Computed values

With r2SCAN+rVV10 shifted to the HSE06 gap, we obtain for tetragonal BiClO (P4/nmm) an optical absorption edge at 1 μm⁻¹ (direct transitions only) of 4.21 eV, a calculated onset–gap separation (E_onset − E_gap) of 0.63 eV, an optical absorption edge at 10 μm⁻¹ (direct transitions only) of 4.97 eV, a direct optical absorption coefficient α at λ = 589 nm of 0.00 per μm and a η_max of an ideal 0.5 μm thick solar cell (direct transitions only) of 0.0 %.

Calculations on Bi2GaInO6 (P21/c) with r2SCAN shifted to the HSE06 gap + SOC yield an optical absorption edge at 1 μm⁻¹ (direct transitions only) of 3.55 eV, a calculated onset–gap separation (E_onset − E_gap) of 0.07 eV, an optical absorption edge at 10 μm⁻¹ (direct transitions only) of 3.67 eV, a direct optical absorption coefficient α at λ = 589 nm of 0.00 per μm and a η_max of an ideal 0.5 μm thick solar cell (direct transitions only) of 1.0 %.

Calculations on Co2F7K2Na (C2) with r2SCAN+U shifted to the HSE06 gap yield an optical absorption edge at 1 μm⁻¹ (direct transitions only) of 6.10 eV, a calculated onset–gap separation (E_onset − E_gap) of 0.99 eV, an optical absorption edge at 10 μm⁻¹ (direct transitions only) of 7.22 eV, a direct optical absorption coefficient α at λ = 589 nm of 0.00 per μm and a η_max of an ideal 0.5 μm thick solar cell (direct transitions only) of 0.0 %.

With r2SCAN+rVV10 shifted to the HSE06 gap, we obtain for MgSnI4 (C2/m) an optical absorption edge at 1 μm⁻¹ (direct transitions only) of 2.91 eV, a calculated onset–gap separation (E_onset − E_gap) of 0.27 eV, an optical absorption edge at 10 μm⁻¹ (direct transitions only) of 3.28 eV, a direct optical absorption coefficient α at λ = 589 nm of 0.00 per μm and a η_max of an ideal 0.5 μm thick solar cell (direct transitions only) of 5.0 %.